First-principles data

Al6SbP2As3 (space group #157), (10-10) slab, 18.1 Å film | HSE06@PBE | computed smallest direct gap: 2.197 eV